First-principles data

When the (0001) face of Mg2In7 (P-31m, #162) (21.9 Å film) is calculated with HSE (remark: doubtful: the k-mesh, or the interpolation on it, may be too coarse), the work function Φ is 4.0 eV. When the (100) face of NiAgZn4 (C2/m, #12) (12.9 Å film) is calculated with GGA-PBEsol, the work function Φ is 3.8 eV. When CrPdPt3 (Cm) is calculated with GGA-PBEsol, the DOS within ~0.4 eV of EF is 1.288 states/eV per atom, the spin polarization ratio near the Fermi energy is 16.78 %, the G_VRH is 102.6 GPa, the aggregate Young's modulus Y (VRH) is 262.4 GPa, the largest local magnetic moment (spin contribution) is 1.709 μB and the ΔE_mix vs. I4/m CrPd4 and I4/m CrPt4 is -10.78 meV/atom. When cotunnite-type calcium fluoride is calculated with RS-DDH, the computed largest gap near EF is 12.63 eV and the computed HOMO-LUMO gap is 12.63 eV. In experiments on CaF2 (Fm-3m), the band gap is 12.0 eV (approximate value).